Simulation summary

crystal & symmetry & system & experiment & functional & remark & result \\
\hline
Sc3Sb2S & P-3m1 & (11-20) surface, 3.9 Å film & - & HSE06 & - & electronic DOS in a window of about ±0.2 eV centered on the Fermi energy 0.430 states/eV per atom \\
CrSCl & No. 59 & 2D sheet, layer number N = 1 & - & LDA+U & - & ionisation energy 6.91 eV \\
Cr4Mo2NbZrC4 & No. 107 & - & - & r2SCAN & - & crystal density 7.603 g cm⁻³; mean nearest-neighbour distance 2.009 Å; length of lattice vector a 4.413 Å; length of lattice vector c 14.18 Å; mean bond length at the Nb site for 5-fold coordination 2.197 Å; mean bond length at the Zr site for 5-fold coordination 2.212 Å \\
HgK2Cs2Sb2 (11-20) & No. 166 & 6.1 Å slab & - & r2SCAN & - & calculated min. direct gap 1.006 eV \\
Zn3Zr2Hf & No. 123 & - & - & mBEEF & - & electronic DOS in a window of about ±0.2 eV centered on the Fermi energy 0.245 states/eV per atom \\
Mo3V (110) & No. 225 & 4.4 Å slab & - & LDA & doubtful: it includes the strain energy of another functional's geometry & surface formation energy 3.30 J/m2 \\
In6YLa5 (010) & No. 71 & 7.7 Å slab & - & HSE06 & - & electronic DOS in a window of about ±0.2 eV centered on the Fermi energy 0.560 states/eV per atom \\
WFr2F6 & No. 225 & - & - & r2SCAN & doubtful: the average over energy may be far from the value at the Fermi level itself, and can even change the other way & electronic DOS in a window of about ±0.4 eV centered on the Fermi energy 0.935 states/eV per atom \\
GeSiC & No. 1 & neutral Si-on-Ge antisite (SiGe) (site 4 of 4), 48-atom supercell & - & optPBE-vdW & - & electronic DOS in a window of about ±0.4 eV centered on the Fermi energy 0.148 states/eV per atom \\
MnYb2S4 & No. 227 & neutral Yb monovacancy (VYb), 28-atom supercell & - & PBEsol & doubtful & electronic DOS in a window of about ±0.4 eV centered on the Fermi energy 2.153 states/eV per atom; electron spin polarization in an energy window around E_F 71.53 %; total magnetization of the cell 10 μB \\
cotunnite-type ZrO2 & Pnma & - & ZrO2 (phase not stated): refractive index 2.2 (at 633 nm) & r²SCANh & - & optical absorption threshold at 10 per micron 5.820 eV; reflectance R at λ = 589 nm 16.11 %; RI at 589 nm 2.341; Im(ñ) at 589 nm 0.000; RI at 193 nm 3.335; Im(ñ) at 193 nm 0.498 \\
CoIrGe2 (110) & No. 225 & 4.2 Å slab & - & LDA & - & magnetic moment 0.00 Bohr magnetons per atom \\
Rb2PoBr6 & No. 225 & In dopant on a Po site (InPo), substitution level 1/4 & - & vdW-DF2 & doubtful: the moment doesn't fit the electron count, so bands are partly filled on this k-mesh & calculated widest gap in the density of states around E_F 2.401 eV; calculated electronic gap between occupied and empty levels 0.000 eV \\
Mo5V4 & No. 12 & - & - & r2SCAN & - & electronic DOS in a window of about ±0.4 eV centered on the Fermi energy 0.675 states/eV per atom \\
Mo4WNb3 & No. 123 & - & - & PBEsol & - & incompressibility 248 GPa \\
NiSiP2 & No. 115 & neutral Si-on-P antisite (SiP), 32-atom cell, chemical potentials of the pure elements & - & r²SCAN+rVV10 & - & defect formation enthalpy ΔH_f 1.12 eV \\